Calculated properties

1. PbHfO3 [R-3c]: TASK median photon energy of the optical transitions 8.069 eV
2. SiSTe [P21/c]: rev-vdW-DF2 median photon energy of the optical transitions 4.769 eV, harmonic average of the effective mass of holes over crystal directions 1.316 mₑ